Calculated properties

The reaction C2H5O* + H* → EtOH at a full inhibitor layer of ethanol (bound by EtOH + OH* → C2H5O* + H2O; 5.4 per nm²) on a-Al2O3 (7.2 OH/nm²) (1.11 nm² supercell) was studied in transition-state theory on HSE06-D3(BJ)//r2SCAN+rVV10 (remark: r2SCAN+rVV10 missed its lab check on layers' densities and losses; one patch of a glass that a learned potential made; the slab has a lower form), where its Arrhenius activation energy of the forward reaction at 250 °C equals 0.26 eV, its common logarithm of the forward-reaction rate coefficient in s⁻¹ at 250 °C equals 10.4, its log10 of the reverse rate constant in s⁻¹ at 250 °C equals 11.7, its Arrhenius activation energy of the gaseous product's desorption step, 250 °C equals 0.68 eV and its decadic logarithm of the rate constant for release of the gaseous product from the surface in s⁻¹ at 250 °C equals 10.4.